First-principles data

lone Nb ad-atom on Ir(111); r2SCAN+rVV10; distance to the nearest Ir atom (at the easiest hop's saddle): 2.32 Å; height above the clean surface's outermost atom (at the easiest hop's saddle): 1.84 Å; Bader charge (at the easiest hop's saddle): 1.19 e; magnitude of its Hirshfeld spin moment (at the easiest hop's saddle): 0.00 μB